DFT results

- the gas-phase dissociative electron attachment e⁻ + TaCl4(SMe) → TaCl3(SMe) + Cl⁻: ωB97M-V//ωB97X-D3(BJ) (remark: not checked against measurements) reaction threshold energy from thermochemistry at 0 K -0.04 eV
- the gas-phase dissociative electron attachment e⁻ + Ta(NtBu)H2 → Ta(NtBu)H⁻ + H: ωB97M-V//ωB97X-D3(BJ) (remark: not checked against measurements) reaction threshold energy from thermochemistry at 0 K 2.24 eV
- oxygen vacancy in amorphous mixed Ga–Zn oxide, metal ratio Ga:Zn = 1:2, realization no. 4 of the 156-atom cell: HSE06 (relaxed in HSE06) + transition-state theory with r2SCAN prefactors (remark: a learned potential made the glass; not checked against measurements) log10 of the defect diffusivity in cm²/s, charge +2, 100 °C -26.2, log10 of the defect diffusivity in cm²/s, charge +2, 200 °C -20.5, log10 of the defect diffusivity in cm²/s, charge +2, 300 °C -16.9, log10 of the defect diffusivity in cm²/s, charge +2, 400 °C -14.3
- amorphous Ga-Zn-O with Ga:Zn = 2:1, O atom (neighbours Ga at 1.81 Å (which has 4 O), Ga at 1.85 Å (4 O), Ga at 2.17 Å (4 O); 2.59 Å from the defect) at an O vacancy holding one H (charge -1; as H on metal; the missing O was bonded to 3 Ga; nearest metals Ga at 1.4 Å, Ga at 1.6 Å, Ga at 2.2 Å, Ga at 3.4 Å and Zn at 3.4 Å): HSE06 on r2SCAN geometries (remark: such values missed their lab check; a learned potential made the glass; metals trap two of the electrons, and in HSE06 such forms are almost never as stable as charge +1) C_Q (e²qQ/h) of ¹⁷O -5.79 MHz, asymmetry parameter of the nuclear quadrupole interaction 0.82
- clean C54-TiSi2(001) slab, surface Ti atom (bonded to 7 Si, and to F of the adsorbate; level with the adsorbate-free surface's top heavy atom; one of 2 alike) beside reacted octafluorocyclobutane (split into F (on Ti), C4F5 (on Ti) and 2 × F (on Si and Ti)), at a coverage of 0.64/nm²: PBEsol ΔSCF on r2SCAN+rVV10 geometries (remark: its lab check passed, but had no case like this; the thin slab distorts; the surface is metastable, as it has a lower form; other products may be lower) Ti 2p3/2 BE shift from the substrate signal 0.65 eV
- SiI3OH on Si-terminated hexagonal MoSi2(10-11): detailed balance with unit sticking on rev-vdW-DF2 (remark: this method missed its lab check on binding energies) log10(kd/s⁻¹) for desorption at 200 °C 10.0, log10(kd/s⁻¹) for desorption at 300 °C 11.4, log10(kd/s⁻¹) for desorption at 400 °C 12.3
- niobium arsenide [I4_1md, no. 109], free-standing 1.29 nm diameter [110] nanowire, 36-atom Nb18As18 repeat unit, axial transport at 300 K: RPBE on rescaled r2SCAN geometries (remark: not checked against measurements; partly reconstructed from the ideal cut; the k-mesh may miscount a channel) ballistic conductance Gb 5.01 G₀, G_ballistic/A 0.294 ×10¹⁵ S/m², ballistic conductance per unit area normalised by its bulk value 4.88, electrical conductivity normalized to the bulk value for the same constant relaxation time 2.74
- hafnon (hafnium orthosilicate), (Vac_{O}–P_{Si}) defect complex, minimum-energy configuration at every charge state: HSE (remark: not checked against measurements) defect relaxation volume in charge state +1 at EF = E_VBM -3.8 Å3, charge-state +1 relaxation volume, Fermi level pinned to the conduction band edge 0.1 Å3, dE_f/dε_∥ ((001) biaxial strain, tension positive, charge state +1, EF = E_VBM) 30 meV/%, minimum ∂E_form/∂ε over orientations, uniaxial tension along [100] with lateral relaxation, charge state +1, Fermi level at Ev 1 meV/%, max. dE_f/dε over orientations (uniaxial stress ∥ [100], tensile ε > 0, q = +1, EF = E_VBM) 27 meV/%
- the aqueous cleavage of the Si-O bond of Si(CH3)3-OSiH3 (a cluster model of a low-k organosilicate) by F⁻, 3 further explicit waters, etchant at 1 mol/L, associative path: DLPNO-CCSD(T)/CBS//B3LYP-D4 plus ωB97M-V/SMD solvation (remark: this method missed its lab check) ΔG‡(25 °C, largest rise from reactants or any earlier minimum) 93.5 kJ/mol, common logarithm of the transition-state theory (TST) rate per bond per second in 1 molar etchant at 25 °C -3.6
- NH3 attack in aqueous solution that breaks the Si–Si bond of the silicon model compound SiH3-SiH3, 3 additional explicit water molecules, 1 M etchant, direct pathway without adduct formation: PBE0-D3(BJ)/SMD//B3LYP-D4 (remark: this method missed its lab check; no saddle was found, so a constrained structure stands in for it) ΔG(TS1) vs. separated reactants (Si-N forms, Si-Si breaks, 25 °C) 144.9 kJ/mol
- silicon [Fd-3m, no. 227], cleavage through a sheet of P on Si sites in the (100) plane, 1.69 P atoms/nm² (1 per 4 primitive surface cells), charge-neutral supercell, cleaved between atomic layers 1.36 Å apart: PBEsol on rescaled r2SCAN geometries (remark: not checked against measurements; may be of another magnetic state) change in work of separation per P solute atom vs. the undoped crystal, without surface relaxation -1.35 eV, ideal cleavage strength (rigid separation, estimated at the opening where the r2SCAN stress peaks) 29.3 GPa, relative change in peak traction compared with the pure crystal, estimated at the r2SCAN peak opening -2.4 %
- low-density amorphous structure of InGaZnO4 at 4.75 grams per cubic centimetre, H atom (neighbours In at 1.71 Å (which has 3 O); nearest O at 2.70 and 3.15 Å) at interstitial H (charge -1; as H on metal; nearest metals In at 1.7 Å, Zn at 2.8 Å, Ga at 3.6 Å and Ga at 3.8 Å): r²SCAN (remark: such values missed their lab check, which had only other elements; a learned potential made the glass; usually not the lowest form at this charge) electric quadrupole coupling constant C_Q of the ²H nucleus 0.066 MHz, asymmetry parameter of the nuclear quadrupole interaction 0.02
- a 2-atom Sn cluster on TiN(111), with a full layer of NH in the places of the next N, lowest flat-lying form: r2SCAN+rVV10 (remark: an idealized termination) shortest Sn-Sn internuclear distance in the cluster 3.34 Å, d_min(N_surf) 2.14 Å, total Bader charge of the cluster 2.26 e, Hirshfeld net spin population N↑ − N↓ of the cluster 0.0 Bohr magnetons, energy to detach the cluster from the support with its shape held frozen (positive if bound) 2.59 eV
- zinc-blende AlAs [F-43m], N on As's site, neutral, 1e20 defects/cm³: PBEsol (partly with r2SCAN force constants) + T-matrix and Boltzmann transport (remark: the same calculation in r2SCAN missed its lab check) κL reduction at 300 K 45 %, defect contribution to the thermal resistivity at 300 K 11 m K/kW
- Zn on In's site with added H near the interface of amorphous Al2O3 on bixbyite In2O3(001), 3.9 Å into the bixbyite In2O3 from interface 1: HSE (remark: one site in one model; a metastable level; this method missed its lab check) EV-referenced ε(+2/+1) of bixbyite In2O3 0.89 eV, EV-referenced ε(+1/0) of bixbyite In2O3 0.15 eV
- diamond-cubic germanium, S_{Ge} center, +1 charge state with 1 unpaired e⁻: r²SCAN distance between S and its nearest Ge neighbour 2.49 Å, S–Ge distance (2nd to 4th nearest Ge atoms) 2.56 Å